Simulation summary

At the r²SCAN level, Ba4 Br1 H1 N2 [R-3m] shows a magnetic moment of 0.00 μB/atom. According to r²SCAN, the zinc beryllium telluride ZnBe2Te3 [Imm2] has a density of 5.27 g/cm³, an energy above competing phases of 11 meV/atom and a cohesive energy of 3.14 eV/atom.